Pca2_1 HfO2 with 12.5 cat.% Y clustered on adjacent cation sites and compensating V_O on 3.12% of O sites, stress-free Hf28Y4O62 supercell, uniform polarization switching with interchange of the polar and nonpolar layers by LDA (remark: not checked against measurements) => energy barrier to polarisation reversal, ΔE_b 56.6 meV per formula unit, ΔE(reversed − initial), same dopant site occupancy 48.9 meV per formula unit, half the switched polarization along c 43.9 μC/cm2
wurtzite ZnO doped with Al (8.33% of cation sites), charge-compensated by cation vacancies (4.17% of cation sites), no applied stress, one quasirandom Zn42Al4O48 supercell, single-domain homogeneous reversal by way of the h-BN-type structure by HSE06 on r²SCAN+rVV10 geometries (remark: not checked against measurements) => energy barrier to polarisation reversal, ΔE_b 103.7 meV per formula unit
polar orthorhombic HfO2 (space group 29) with cation-site Ca at 6.25% and compensating O vacancies on 3.12% of the O sublattice, +2% biaxially strained (111) film, disorder represented by a single Hf30Ca2O62 SQS, concerted polarization flip via Pbcm as the oxygens pass between cations from one side of their plane to the other by GGA-PBEsol (remark: not checked against measurements) => energy barrier to polarisation reversal, ΔE_b 156.8 meV per formula unit, ΔE(reversed − initial), same dopant site occupancy -1.7 meV per formula unit, half the switched polarization along c 67.6 μC/cm2
polar orthorhombic Hf0.5Zr0.5O2 (space group 29) with cation-site Ba at 6.25% and compensating O vacancies on 3.12% of the O sublattice, (111) film, equibiaxial strain +2%, one SQS realization (Hf15Zr15Ba2O62), lowest unconstrained path found for polarization switching in 32 f.u. by r²SCAN (remark: not checked against measurements; the polar phase is strongly distorted; may be too low) => energy barrier to polarisation reversal, ΔE_b 42.8 meV per formula unit
polar orthorhombic ZrO2 (space group 29) with cation-site Ga at 6.25% and compensating O vacancies on 1.56% of the O sublattice, +2% biaxially strained (001) film, disorder represented by a single Zr30Ga2O63 SQS, concerted polarization flip via Pbcm as the oxygens pass between cations from one side of their plane to the other by LDA (remark: not checked against measurements) => energy barrier to polarisation reversal, ΔE_b 133.1 meV per formula unit, ΔE(reversed − initial), same dopant site occupancy 7.9 meV per formula unit, half the switched polarization along c 72.1 μC/cm2
polar orthorhombic (Pca21) HfO2 with Nd on 6.25% of the cation sites and compensating vacancies on 1.56% of the O sites, (001) film at 0% biaxial strain, one quasi-random Hf30Nd2O63 cell, uniform polarization reversal with oxygen crossing the cation planes, through Pbcm by r²SCAN (remark: not checked against measurements) => energy barrier to polarisation reversal, ΔE_b 168.5 meV per formula unit, ΔE(reversed − initial), same dopant site occupancy 5.1 meV per formula unit, half the switched polarization along c 68.1 μC/cm2
zinc- and tin-codoped wurtzite AlN, with 12.5% and 12.5% of cation sites occupied, respectively, no applied stress, one quasirandom Al36Zn6Sn6N48 supercell, single-domain homogeneous reversal by way of the h-BN-type structure by LDA (remark: not checked against measurements) => energy barrier to polarisation reversal, ΔE_b 247.8 meV per formula unit, ΔE(reversed − initial), same dopant site occupancy -6.6 meV per formula unit, half the switched polarization along c 132.1 μC/cm2
polar o-ZrO2 co-doped on the cation sublattice with Ge (3.12%) and Ce (3.12%), stress-free, one Zr30GeCeO64 SQS, most favourable unconstrained ferroelectric reversal path identified in a cell of 32 f.u. by HSE06 on r²SCAN+rVV10 geometries (remark: not checked against measurements) => energy barrier to polarisation reversal, ΔE_b 10.4 meV per formula unit
polar orthorhombic Hf0.25Zr0.75O2 (space group 29) with cation-site Ca at 6.25% and compensating O vacancies on 3.12% of the O sublattice, zero stress, one Zr23Hf7Ca2O62 SQS supercell, coherent switching, oxygen moving across the cation planes, Pbcm pathway by HSE06 on r²SCAN+rVV10 geometries (remark: not checked against measurements) => energy barrier to polarisation reversal, ΔE_b 159.4 meV per formula unit
substoichiometric polar Pca2_1 ZrO2 with uncompensated oxygen vacancies occupying 3.12% of the O sublattice, (111) film, 0% biaxial strain, Zr32O62 supercell, uniform polarization reversal via the tetragonal phase by r²SCAN+rVV10 (remark: not checked against measurements) => energy barrier to polarisation reversal, ΔE_b 44.8 meV per formula unit, ΔE(reversed − initial), same dopant site occupancy 0.1 meV per formula unit, half the switched polarization along c 55.8 μC/cm2, spontaneous polarization in the film thickness direction 32.6 μC/cm2
polar orthorhombic ZrO2 (space group 29) with cation-site La at 6.25% and compensating O vacancies on 1.56% of the O sublattice, uniform switching with polar-spacer interchange, (001) film, ε_biax = -1%, one quasirandom Zr30La2O63 cell by HSE06 on r²SCAN+rVV10 geometries (remark: not checked against measurements) => energy barrier to polarisation reversal, ΔE_b 35.2 meV per formula unit
polar o-ZrO2 co-doped on the cation sublattice with Sr (3.12%) and W (3.12%), stress-free, one Zr30SrWO64 SQS, most favourable unconstrained ferroelectric reversal path identified in a cell of 32 f.u. by LDA (remark: not checked against measurements) => energy barrier to polarisation reversal, ΔE_b 17.4 meV per formula unit